1L-InOBr/1L-HfNI by r2SCAN+rVV10 → interface binding energy 11.8 meV/Å², interlayer distance 3.62 angstrom, interfacial dipole step ΔV 0.0331 eV
Ba(110) on NbC(110) (rock salt structure) by r2SCAN+rVV10 → work of separation 2.43 J m⁻², work of adhesion (lesser of the work of separation and twice the metal surface energy) 0.798 J m⁻², Young–Dupré contact angle 0 deg, interfacial distance 2.23 angstrom